Compound & Symmetry & Method & Remark & Formation energy from the elements [eV/atom] \\
\hline
MnNi$_{5}$Ga$_{2}$ & I4/mmm & r²SCAN & not the ground state; doubtful: it includes the strain energy of another functional's geometry & -0.2 \\
CrMn$_{2}$Pd & Fm$\bar{3}$m & PBEsol & doubtful & 0.1 \\